Calculated properties

1. non-crystalline Ga-Zn oxide of metal composition Ga:Zn = 1:1, O atom (neighbours Ga at 1.81 Å (which has 4 O), Zn at 1.89 Å (4 O), Zn at 1.90 Å (4 O)), defect-free, quenched sample 3, 1 eV broadening, energy scale calibrated to ZnO's measured peak: r2SCAN with half a core hole (remark: such values missed their lab check; a learned potential made the glass) oxygen K-edge XAS onset (0.25 Mb cross-section threshold) 532.44 eV, centre of gravity of the oxygen K-edge X-ray absorption spectrum over 528–548 eV 539.03 eV, X-ray absorption peak energy E_p (O K edge, 1st of 2 peaks) 536.8 eV, O K-edge absorption peak energy (2nd of 2 peaks) 540.1 eV
2. aqueous-phase oxidation of the germanium–silicon bond in Ge(SiH3)2(OH)-SiH3 (a model cluster for SiGe) using H2O2 as the oxidant along with HCl, 3 further explicit waters, etchant at 1 mol/L, its parts already together, multistep oxidation: PBE0-D3(BJ)/SMD//B3LYP-D4 (remark: this method missed its lab check; the change with temperature is unreliable; ωB97M-V's barriers for Ge and SiGe are far above those from measured etch rates) log10 of the Eyring rate constant per bond (s⁻¹) at 80 °C and 1 M preassociated etchant -0.7
3. reaction Ti(CH3)Cp2* → TiCp2* + CH3* on N/Ti-terminated TiN(100): optB88-vdW//rev-vdW-DF2 (remark: the same calculation in rev-vdW-DF2 missed its lab check; the barrier may be far too high, as the path may not begin at the reactant's lowest pose) activation energy from the adsorbed reactant 1.39 eV
4. fluorinated bixbyite Y2O3(111), with 3.1 F per nm², reaction YI3* → Y vacancy + YI3(g) at a top Y atom (originally bonded to 3 O and 3 F), 1.94 nm² cell: RPBE//r2SCAN+rVV10 (remark: not checked against measurements; a state may be metastable) ΔE_des of the etch product 4.97 eV
5. orthorhombic Ba5Ti4O13 (Fmm2): DFT (PBEsol) (remark: the same calculation in r2SCAN+rVV10 missed its lab check; functionals disagree over twofold along one direction; the cell is polar, so this may be a frozen ferroelectric's response) static dielectric constant κ (at 0 K) 52.9
6. a single Si adatom on Mo(100): transition-state theory on RPBE with PBEsol's prefactor (remark: the same calculation in r2SCAN+rVV10 missed its lab check on barriers) jump rate per path along the easiest diffusion direction at 25 °C 1.5e-13 s⁻¹, jump rate per path along the easiest diffusion direction at 100 °C 2.2e-08 s⁻¹, jump rate per path along the easiest diffusion direction at 250 °C 0.017 s⁻¹, jump rate per path along the easiest diffusion direction at 400 °C 32 s⁻¹
7. amorphous MgAl2O4 network, one H2 molecule: r2SCAN+rVV10 (remark: not checked against measurements; a learned potential made the glass; in some cells a lower path may be missing) 5-cell median of the bottleneck energy on the easiest permeation path through the glass, relative to the permeant in vacuum 1.84 eV, ZPE-corrected permeation barrier (highest point on the lowest-barrier path through the glass, relative to the free gas, median of 5 cells) 2.01 eV, median diffusion activation energy E_D (5 cells, maximum along the most favourable pathway through the glass, measured from the most stable site) 1.69 eV, zero-point-corrected migration barrier (maximum along the most favorable pathway through the glass, referenced to the deepest site, median of 5 simulation cells) 1.75 eV
8. non-crystalline In-Ga oxide of metal composition In:Ga = 3:1, O atom (of a hydroxyl; neighbours In at 2.24 Å (which has 6 O), In at 2.28 Å (5 O), In at 2.33 Å (6 O); H at 1.004 Å; 1.0 Å from the defect) at interstitial H (charge +1; as a hydroxyl; nearest metals In at 2.6 Å, In at 2.6 Å, In at 2.6 Å, In at 2.8 Å and In at 3.2 Å), 1 eV broadening, energy scale calibrated to ZnO's measured peak: LAK with a full core hole on r2SCAN geometries (remark: not checked against measurements; a learned potential made the glass; includes a lasting rearrangement of the glass) oxygen K-edge photoabsorption cross section at peak 1 of 2 0.70 Mb, maximum cross-section σ_max of O K-edge absorption peak 2 of 2 1.42 Mb
9. Si-terminated bare CoSi2(111) surface (outermost trilayer Si-Co-Si), surface Si atom (bonded to 3 Co and 3 Si, and to Cl of the adsorbate; level with the adsorbate-free surface's top heavy atom; one of 2 alike) beside intact adsorbed AlMeCl2, coverage 0.91 per nm²: PBEsol ΔSCF on r2SCAN+rVV10 geometries (remark: its lab check passed, but had no case like this; at best metastable, as a reacted form is lower) Si 2p3/2 binding energy (referenced to the Fermi level, calibrated to one measured line) 99.74 eV, Si 2p3/2 binding energy shift relative to the substrate peak 0.16 eV
10. rutile GeO2 (P42/mnm), Ta migration by the interstitial mechanism, path: the lowest for long-range travel along one line, charge +3: r2SCAN meta-GGA (remark: a rival form or path lies close; not checked against measurements) minimum eigenvalue of ΔP_ij = P_ij(saddle) − ⟨P_ij(ground state)⟩, averaged over orientations, P being the elastic dipole tensor (positive for expansion) -16.9 eV, intermediate principal value of the saddle-point elastic dipole tensor relative to the orientation-averaged ground state (positive = expansive) -5.0 eV, max. principal value of the migration dipole tensor, transition state minus orientational average of the ground state (> 0 for expansion) 7.2 eV
11. gas-phase dissociative electron attachment e⁻ + ScCl2(OSiMe3) → ScCl(OSiMe3) + Cl⁻: B2GP-PLYP-D3(BJ)//ωB97X-D3(BJ) (remark: not checked against measurements) 0 K thermochemical threshold energy 1.77 eV
12. adlayer of dmap on Al/Cu-terminated θ-CuAl2(101), 1.41 nm² cell, dmap: 1-dimethylamino-2-propoxide: RPBE//rev-vdW-DF2 (remark: not checked against measurements; the surface itself rearranges; at best metastable in rev-vdW-DF2; lies above a mixture of thinner and denser layers in rev-vdW-DF2) mean formation energy per adsorbate at 2.8 per nm², referenced to CH4(g), H2O(g), NH3(g) and H2(g) 5.84 eV